PET-OMAD-S (machine-learned potential) predicts that TaNbN2 (space group P3m1) has a second-order elastic constant C44 of 41.40 GPa.
Stillinger-Weber (force field) predicts that Zn6Se5Te (space group P3m1) has a second-order elastic constant C44 of 24.34 GPa, a VRH Poisson's ratio of 0.314, a longitudinal sound velocity vl (polycrystalline) of 4.644 km s⁻¹, a transverse wave speed cT in a polycrystalline solid of 2.417 km s⁻¹ and a θD from the mean sound velocity of 279.8 K.